Simulation summary

LiSrPuCl6 [P-31c] | r²SCAN+rVV10 | Pu magnetic moment: 4.71 μ_B
Ba<sub>3</sub>RhPd [P2<sub>1</sub>/m, #11] | r2SCAN meta-GGA | Rh magnetic moment: 0.31 μ_B
V4WRu3 [Pmmm] | r2SCAN meta-GGA | W magnetic moment: -0.15 μ_B
Fr<sub>2</sub>KMoF<sub>6</sub> [Fm-3m, #225] | r²SCAN+U | Mo magnetic moment: 1.75 μ_B | F magnetic moment: 0.03 μ_B
CuCoMn4S8 [#216] | r2SCAN meta-GGA | Cu magnetic moment: -0.18 μ_B | Co magnetic moment: -2.15 μ_B | Mn magnetic moment: 3.62 μ_B
C6H10BaNiO11 [Cc] | r²SCAN+U+rVV10 | Ni magnetic moment: 1.71 μ_B
BiAm<sub>3</sub>Sn<sub>4</sub>O<sub>14</sub> [R-3m, #166] | r2SCAN meta-GGA | Am magnetic moment: 5.39 μ_B
FeCoAlB<sub>2</sub> [Amm2, #38] | r2SCAN meta-GGA | Fe magnetic moment: 1.48 μ_B | Co magnetic moment: 0.73 μ_B
La<sub>8</sub>CoPt<sub>2</sub> [C2/m, #12] | r2SCAN meta-GGA | Co magnetic moment: 0.16 μ_B
MoCrMn [Imma, #74] | r2SCAN meta-GGA | Mo magnetic moment: 0.12 μ_B | Cr magnetic moment: -0.78 μ_B | Mn magnetic moment: 2.25 μ_B
KCmNb6Cl18 [R3] | r²SCAN+rVV10 | local magnetic moment on Cm: 6.66 μ_B
LaMgNiFeO<sub>6</sub> [Pc, #7] | r²SCAN+U | Ni magnetic moment: 1.46 μ_B | Fe magnetic moment: 3.13 μ_B
Ba3Sr3Zn2In [P-62m] | r2SCAN meta-GGA | Ba magnetic moment: 0.04 μ_B
CsBe<sub>2</sub>PuF<sub>8</sub> [R32, #155] | r2SCAN meta-GGA | Pu magnetic moment: 4.40 μ_B
AlCr2Te4 [Fd-3m] | r²SCAN+rVV10 | Al magnetic moment: 0.07 μ_B | Cr magnetic moment: 3.45 μ_B | Te magnetic moment: -0.11 μ_B
Li4GdSbO6 [C2] | r2SCAN meta-GGA | Gd magnetic moment: 6.84 μ_B